First-principles data

When interstitial Cl in Ag2ZnSiTe4 [I-4] is calculated with the study of a defect in DD-RSH-CAM (with r2SCAN+rVV10's lattice and size correction), the DD-RSH-CAM donor transition level below the conduction band minimum is 1.18 eV, the DD-RSH-CAM acceptor ionisation energy of the defect, measured from the valence band edge is 0.86 eV and the deepest defect level from the nearest band edge (DD-RSH-CAM) is 0.86 eV.
When the Na_i defect in monoclinic hafnia [P2_1/c, monoclinic] is calculated with the study of a defect in DD-RSH-CAM (with r2SCAN's lattice and size correction), the DD-RSH-CAM donor transition level below the conduction band minimum is 0.77 eV, the DD-RSH-CAM acceptor ionisation energy of the defect, measured from the valence band edge is 6.21 eV and the deepest defect level from the nearest band edge (DD-RSH-CAM) is 0.77 eV.